We ran r2SCAN on the (001) facet of MgCu2SiSe3S [Cm] and found that its surface energy is 0.35 J/m².
We ran HSE06 on Tl2WO6 [Pbcn] and found that its calculated least direct gap is 2.97 eV, its density is 9.78 g/cm³ and its energy above competing phases is 35 meV/atom.
We ran r2SCAN+rVV10 on Bi7Lu4PbTe18 [P-3m1] and found that its net magnetic moment is 0.00 μB per atom.
When the (112) facet of Al7Pt4Y3 [C2/m] is calculated with the study of adsorption in HSE06+D4 (starting from r2SCAN's structures), the adsorption energy of CO by HSE06+D4 is -1.43 eV.
We ran r2SCAN on ZnAlIO6 [P-31c] and found that its net magnetic moment is 0.00 μB per atom.
We ran r2SCAN+U on Li3Zn2FeO6 [C2/m] and found that its net magnetic moment is 0.00 μB per atom.
When AuIrNi4TaTe2 [C2/m] is calculated with r2SCAN, the net magnetic moment is 0.00 μB per atom.
We ran r2SCAN on AlNiTa [Cmcm] and found that its formation energy is -0.49 eV per atom.
We ran r2SCAN+rVV10 on Zr2Bi3Te4 [P-3] and found that its density is 7.02 g/cm³, its energy above competing phases is 54 meV/atom, its cohesive energy is 3.94 eV/atom and its states at Fermi level is 0.31 per eV per atom.
When Fe26Pt3 [I4/mmm] is calculated with r2SCAN (remark: the magnetic order is undecided), the largest atomic moment is 3.11 μB, the magnetisation is 2.33 T, the size of the spin polarisation at Fermi level is 62 % and the lead of parallel spins over the best other order is 1 meV per magnetic atom.
When rock-salt InN [Fm-3m] is calculated with the study of doping limits (r2SCAN+rVV10, against HSE06's band edges), the p-type doping limit above the valence-band top is 0.51 eV and the n-type doping limit below the conduction-band bottom is -1.16 eV.
When Mg15CdO16 [P4/mmm] is calculated with HSE06, the volume is 9.6 Å³ per atom.
When Pb2Bi2O4Te [I4/mmm] is calculated with r2SCAN+rVV10, the shear modulus is 29 GPa and the Young's modulus is 74 GPa.
When Co2SmSi2 [I4/mmm] is calculated with r2SCAN, the density is 7.23 g/cm³, the energy above competing phases is -85 meV/atom and the states at Fermi level is 0.46 per eV per atom.
We ran r2SCAN on an isolated As impurity in FeGe2 [I4/mcm] and found that its heat of solution of As is 0.16 eV, its heat of solution of As at saturation is 0.31 eV, its change of volume by one atom of As is 1.7 Å³ and its excess of the heat at saturation over that from the element is 0.15 eV.
When a neutral N vacancy in Sc7Ti22TaW3N33 [Cm] is calculated with r2SCAN, the change of the net moment by a vacancy is 0.00 μB.
We ran r2SCAN on MoSi2P4 [R3m] (elements: metals) and found that its energy of the cheapest swap of two unlike atoms is 6.01 eV.
We ran r2SCAN on Al2Ga4MnTa [P4/mmm] and found that its density is 7.84 g/cm³, its energy above competing phases is 106 meV/atom, its cohesive energy is 3.86 eV/atom and its states at Fermi level is 0.18 per eV per atom.
When MgIr8Ga7 [Pm-3m] is calculated with r2SCAN, the volume is 13.9 Å³ per atom.
We ran HSE06 on WCS [P63mc] and found that its volume is 12.5 Å³ per atom.
We ran r2SCAN on an isolated Cu impurity in WTa4Si3 [I4/mcm] and found that its heat of solution of Cu is 0.63 eV, its heat of solution of Cu at saturation is 0.77 eV, its change of volume by one atom of Cu is 0.1 Å³ and its excess of the heat at saturation over that from the element is 0.14 eV.
We ran PBEsol on Al5Zr2Ge [Cmmm] and found that its volume is 17.1 Å³ per atom.
When a neutral vacancy on the oxygen sublattice (V_O) in GaMn2O6 [Pbcn] is calculated with r2SCAN, the change of the net moment by a vacancy is 2 μB.
When Ti3Ga [I4/mmm] is calculated with r2SCAN, the formation energy is -0.34 eV per atom.